{"compound": "mono-Cl-terminated Si(100)-(2×1) (one Cl bonded to each dimer atom)", "system": "etch step (*Si)2(*SiCl)Si• + IF5(g) → (*Si)2(*SiCl)SiF + IF4(g) (the dangling bond taking F from IF5), 1.18 nm² cell", "method": "transition-state theory on RPBE//r2SCAN+rVV10", "remark": "r2SCAN+rVV10 missed its lab check on barriers; semilocal DFT tends to lower or remove radicals' barriers", "common logarithm of the reaction frequency per free site in s⁻¹ at 25 °C, gas supplied at 1 Torr": -1.6, "common logarithm of the reaction frequency per free site in s⁻¹ at 250 °C, gas supplied at 1 Torr": 0.1, "common logarithm of the reaction frequency per free site in s⁻¹ at 600 °C, gas supplied at 1 Torr": 1.2}
{"compound": "SiO2(101) surface (α-cristobalite) bearing 4.9 OH/nm² as single silanols", "system": "reaction OH* + aniline → NHPh* + H2O (surface group's replacement), 1.63 nm² cell", "method": "transition-state theory on ωB97M-V//r2SCAN+rVV10 with a CCSD(T) cluster correction", "remark": "not checked against measurements", "log10 of the number of barrier crossings per second per free site from the gas at 1 Torr, 100 °C": -15.1, "log10 of the number of barrier crossings per second per free site from the gas at 1 Torr, 200 °C": -12.0, "log10 of the number of barrier crossings per second per free site from the gas at 1 Torr, 300 °C": -10.0, "log10 of the number of barrier crossings per second per free site from the gas at 1 Torr, 400 °C": -8.5, "log10 of the rate constant in s⁻¹ from the adsorbed state at 100 °C": -12.4, "log10 of the rate constant in s⁻¹ from the adsorbed state at 200 °C": -7.2}